DFT results

## Ru(0001) with one fcc-bound H atom per top-layer Ru atom, C atom (in a molecule with no bond to the surface; bonded to H, O and C) of intact adsorbed benzaldehyde, coverage = 0.99/nm2
r²SCAN on r²SCAN+rVV10 geometries results
remark: a charge-transfer final state, so the main line may lie higher
Bader charge of C (with the core hole, counting its charge): -0.19 e
adsorbate's gain of Bader electrons with the core hole (which overstates the charge transfer): 0.86

## NH2/H-terminated Si(100)-(2×1) (one of each per dimer, all NH2 on the same side of the dimer row), C atom (bonded to 3 H and Ga; one of 3 alike) of intact adsorbed GaMe3, coverage = 0.85/nm2
r²SCAN on r²SCAN+rVV10 geometries results
Bader charge of C (ground state): -0.41 e
Bader charge of C (with the core hole, counting its charge): -1.20 e
adsorbate's gain of Bader electrons with the core hole (which overstates the charge transfer): 0.09
range of the initial-state C 1s shifts over the like atoms (highest less lowest): 0.25 eV

## bare Co(0001), C atom (bonded to 3 H and C; one of 3 alike) of intact adsorbed GaEt3, coverage 1.19 per nm²
r²SCAN on r²SCAN+rVV10 geometries results
remark: at best metastable, as a reacted form is lower
Bader charge of C (ground state): 0.05 e
Bader charge of C (with the core hole, counting its charge): -1.10 e
adsorbate's gain of Bader electrons with the core hole (which overstates the charge transfer): 0.49
range of the initial-state C 1s shifts over the like atoms (highest less lowest): 0.23 eV

## fluorinated monoclinic HfO2(001), with 7.6 bridging F per nm², C atom (bonded to 2 H, C and Zn) of intact adsorbed ZnEt2, coverage 0.95 per nm²
r²SCAN on r²SCAN+rVV10 geometries results
remark: one of several forms of this termination; the surface is metastable, as it has a lower form
Bader charge of C (ground state): -0.24 e
Bader charge of C (with the core hole, counting its charge): -1.11 e
adsorbate's gain of Bader electrons with the core hole (which overstates the charge transfer): 0.13

## pristine β-Si3N4(0001), C atom (bonded to 3 H and Si, and to Si of the surface) of intact adsorbed SiMe4, coverage = 0.67/nm2
r²SCAN on r²SCAN+rVV10 geometries results
remark: the surface is metastable, as it has a lower form; at best metastable, as a reacted form is lower
Bader charge of C (ground state): -1.19 e
Bader charge of C (with the core hole, counting its charge): -1.67 e
adsorbate's gain of Bader electrons with the core hole (which overstates the charge transfer): 0.22

## α-cristobalite SiO2(101) slab with single (Q3) silanols at a coverage of 4.9 nm⁻², C atom (in C4H12NO3Si; bonded to 3 H and Si) of the adsorbed product of the step O-SiMe2(NMe2)* + O3 → O-SiMe(NMe2)(OOOMe)* (earlier: SiMe2(NMe2)2 binds at O-H and loses NMe2 as HNMe2), coverage = 0.61/nm2
r²SCAN on r²SCAN+rVV10 geometries results
remark: the product may have lower forms
Bader charge of C (ground state): -0.79 e
Bader charge of C (with the core hole, counting its charge): -1.43 e
adsorbate's gain of Bader electrons with the core hole (which overstates the charge transfer): 0.08

## Si0.5Ge0.5(100)-(2×1), with one Cl on each dimer atom, C atom (in C6H16NSi; bonded to 3 H and C; one of 4 alike) of reacted SiH3(NiPr2) (split into C6H16ClNSi (with Cl from the slab, with no bond to the surface) and H (on Ge)), coverage 0.82 per nm²
r²SCAN on r²SCAN+rVV10 geometries results
remark: one random arrangement of the alloy; other products may be lower
Bader charge of C (ground state): 0.02 e
Bader charge of C (with the core hole, counting its charge): -1.10 e
adsorbate's gain of Bader electrons with the core hole (which overstates the charge transfer): 0.06
range of the initial-state C 1s shifts over the like atoms (highest less lowest): 0.13 eV

## 4H-carborundum, Mg_Si–F_C, 4H polytype, charge -1, on the C site with 4 Si at 1.89 Å and the Si site with 4 C at 1.89 to 1.90 Å, atom: C with 3 Si at 1.81 to 1.82 Å and 1 Mg at 2.06 Å, 2.1 Å from the defect
DFT (r2SCAN) results
Bader charge of C (ground state): -2.75 e
change in the Bader charge of C (from the perfect crystal): -0.02 e

## clean AlN(10-10) surface, C atom (bonded to O and W, and to N of the surface; C-O 1.29 Å, C-W 2.20 Å, C-surface N 1.44 Å) of intact adsorbed W(CO)6, coverage = 1.08/nm2
r²SCAN on r²SCAN+rVV10 geometries results
remark: at best metastable, as a reacted form is lower; a bond of the surface opens; less sure, as electrons probably drifted into a level that the hole pulls down
Bader charge of C (with the core hole, counting its charge): 0.04 e
adsorbate's gain of Bader electrons with the core hole (which overstates the charge transfer): 0.72

## clean GaN(10-10) surface, C atom (bonded to 3 H and C; one of 2 alike) of intact adsorbed iPrOH, coverage = 1.01/nm2
r²SCAN on r²SCAN+rVV10 geometries results
remark: at best metastable, as a reacted form is lower
Bader charge of C (ground state): -0.02 e
Bader charge of C (with the core hole, counting its charge): -1.12 e
adsorbate's gain of Bader electrons with the core hole (which overstates the charge transfer): 0.12
range of the initial-state C 1s shifts over the like atoms (highest less lowest): 0.13 eV

## hydroxylated α-Al2O3(0001), with 15.3 bridging OH per nm², C atom (in a molecule with no bond to the surface; bonded to 3 H and N; one of 6 alike) of intact adsorbed ZrCp(NMe2)3, coverage 0.73 per nm²
r²SCAN on r²SCAN+rVV10 geometries results
Bader charge of C (ground state): 0.37 e
Bader charge of C (with the core hole, counting its charge): -0.76 e
adsorbate's gain of Bader electrons with the core hole (which overstates the charge transfer): 0.07
range of the initial-state C 1s shifts over the like atoms (highest less lowest): 0.38 eV

## hydroxylated monoclinic ZrO2(001), with 7.5 bridging OH per nm², C atom (in C6H17HfN2O; bonded to 3 H and C; one of 2 alike) of the adsorbed product of the step O-Hf(NEtMe)3* + H2O → O-Hf(NEtMe)2(OH)* + HNEtMe (earlier: Hf(NEtMe)4 binds at O-H and loses NEtMe as HNEtMe), coverage 0.93 per nm²
r²SCAN on r²SCAN+rVV10 geometries results
remark: the product may have lower forms
Bader charge of C (ground state): -0.01 e
Bader charge of C (with the core hole, counting its charge): -1.11 e
adsorbate's gain of Bader electrons with the core hole (which overstates the charge transfer): 0.10
range of the initial-state C 1s shifts over the like atoms (highest less lowest): 0.21 eV

## adsorbate-free Ta(110), C atom (in C3H9Si; bonded to 3 H and Si) of reacted SiMe3Cl (split into C3H9Si (on Ta) and Cl (on Ta)), coverage = 0.81/nm2
r²SCAN on r²SCAN+rVV10 geometries results
remark: other products may be lower
Bader charge of C (ground state): -0.74 e
Bader charge of C (with the core hole, counting its charge): -1.40 e
adsorbate's gain of Bader electrons with the core hole (which overstates the charge transfer): 0.58

## OH/H-terminated Ge(100)-(2×1) (one of each per dimer, all OH on the same side of the dimer row), C atom (in C9H17N2Zr; bonded to 3 H and N; one of 4 alike) of the adsorbed product of the step O-H* + ZrCp(NMe2)3 → O-Zr(C5H5)(NMe2)2* + HNMe2, coverage = 0.78/nm2
r²SCAN on r²SCAN+rVV10 geometries results
remark: the product may have lower forms
Bader charge of C (ground state): 0.37 e
Bader charge of C (with the core hole, counting its charge): -0.76 e
adsorbate's gain of Bader electrons with the core hole (which overstates the charge transfer): 0.10
range of the initial-state C 1s shifts over the like atoms (highest less lowest): 0.22 eV

## bare Al(111), C atom (in C6H7; bonded to H and 2 C, and to Al of the surface; one of 4 alike) of reacted Pt(MeCp)Me3 (split into C3H9Pt (on Al) and C6H7 (on Al)), coverage 0.91 per nm²
r²SCAN on r²SCAN+rVV10 geometries results
remark: other products may be lower
Bader charge of C (ground state): -0.23 e
Bader charge of C (with the core hole, counting its charge): -1.33 e
adsorbate's gain of Bader electrons with the core hole (which overstates the charge transfer): 0.57
range of the initial-state C 1s shifts over the like atoms (highest less lowest): 0.13 eV

## hydroxylated bixbyite Y2O3(111), with 3.1 bridging OH per nm², C atom (in C2H5S; bonded to 2 H, C and S) of reacted EtSH (split into C2H5S (on Y) and H (on O)), coverage 0.52 per nm²
r²SCAN on r²SCAN+rVV10 geometries results
remark: other products may be lower
Bader charge of C (ground state): -0.05 e
Bader charge of C (with the core hole, counting its charge): -1.07 e
adsorbate's gain of Bader electrons with the core hole (which overstates the charge transfer): 0.19

## adsorbate-free Mo(110), C atom (in C2H6FSi; bonded to 3 H and Si, and to Mo of the surface) of reacted SiMe3F (split into C2H6FSi (on Mo) and CH3 (on Mo)), coverage = 0.89/nm2
r²SCAN on r²SCAN+rVV10 geometries results
remark: other products may be lower
Bader charge of C (ground state): -0.78 e
Bader charge of C (with the core hole, counting its charge): -1.41 e
adsorbate's gain of Bader electrons with the core hole (which overstates the charge transfer): 0.60

## HfB2 (space group P6/mmm), C trapped at a vacancy of B, C next to 3 B
DFT (r2SCAN) results
Bader charge of C: -2.06 e
Bader volume of C: 11.5 Å³

## hydroxyl-covered β-Ga2O3(010) slab with 5.8 terminal and 5.8 bridging OH per nm² of surface, C atom (in C11H25HfN3; bonded to H, 2 C and Hf; one of 5 alike) of reacted HfCp(NMe2)3 (turned into C11H25HfN3 (with H2 from the slab, on O)), coverage = 0.73/nm2
r²SCAN on r²SCAN+rVV10 geometries results
remark: other products may be lower
Bader charge of C (ground state): -0.25 e
Bader charge of C (with the core hole, counting its charge): -1.29 e
adsorbate's gain of Bader electrons with the core hole (which overstates the charge transfer): 0.13
range of the initial-state C 1s shifts over the like atoms (highest less lowest): 0.44 eV

## amorphous InGaZnO4 with a surface OH density of 6.9 nm⁻², C atom (in C4H12N2Sn; bonded to 3 H and N; one of 4 alike) of the adsorbed product of the step O-H* + O-Sn(NMe2)3* → (O)2Sn(NMe2)2* + HNMe2 (earlier: Sn(NMe2)4 binds at O-H and loses NMe2 as HNMe2), coverage = 0.86/nm2
r²SCAN on r²SCAN+rVV10 geometries results
remark: one small patch, and a learned potential made the glass; the surface is metastable, as it has a lower form; the product may have lower forms
Bader charge of C (ground state): 0.43 e
Bader charge of C (with the core hole, counting its charge): -0.74 e
adsorbate's gain of Bader electrons with the core hole (which overstates the charge transfer): 0.14
range of the initial-state C 1s shifts over the like atoms (highest less lowest): 0.12 eV

## W(110)/m-HfO2(010)/W(110) stack with 5.6 extra O atoms per nm², added C atom (bonded to 3 W at 2.03 to 2.54 Å and 2 Hf at 2.23 to 2.36 Å; 1.5 Å outside the electrode's outer plane) at C on O's site (1.5 Å outside the electrode's outer plane) in a stack
DFT (r2SCAN) results
remark: one small model of the interface
Bader charge of C (ground state): -1.64 e

## hydroxylated h-La2O3(0001) with 10.0 OH nm⁻², C atom (in C5H7O2; bonded to 3 H and C; one of 2 alike) of reacted acetylacetone (enol) (split into C5H7O2 (on La) and H (on O)), coverage = 0.83/nm2
r²SCAN on r²SCAN+rVV10 geometries results
remark: one of several forms of this termination; the surface is metastable, as it has a lower form; other products may be lower; a little less sure, as it converged slowly
Bader charge of C (with the core hole, counting its charge): -1.14 e
adsorbate's gain of Bader electrons with the core hole (which overstates the charge transfer): 0.11

## additional C atom in a-Ta50N32O18, in one cell, at the highest saddle of the easiest endless path, with nearby atoms N 1.46, Ta 2.15, Ta 2.17, Ta 2.26, Ta 2.27, Ta 2.60 Å away
DFT (r2SCAN) results
remark: a learned potential made the glass
Bader charge of C: -0.94 e
rough partial volume of C: 8.7 Å³
largest displacement of a host atom (one of N): 1.57 Å

## hydroxylated w-ZnO(0001) with a bridging OH coverage of 5.6 nm⁻², C atom (bonded to O and Mo; one of 5 alike) of intact adsorbed Mo(CO)6, coverage = 0.92/nm2
r²SCAN on r²SCAN+rVV10 geometries results
remark: the slab has an unscreened polarization field; a bond of the surface opens
Bader charge of C (ground state): 0.90 e
Bader charge of C (with the core hole, counting its charge): 0.34 e
adsorbate's gain of Bader electrons with the core hole (which overstates the charge transfer): 0.20
range of the initial-state C 1s shifts over the like atoms (highest less lowest): 0.55 eV